Computed values

## Sc2In2Al2GaN7 in Cm
BEEF-vdW results
remark: doubtful: it includes the strain energy of another functional's geometry
Sc$_{2}$In$_{2}$Ga$_{3}$N$_{7}$–Sc$_{2}$In$_{2}$Al$_{3}$N$_{7}$ mixing energy (Cm endmembers as reference): 1.802 meV/atom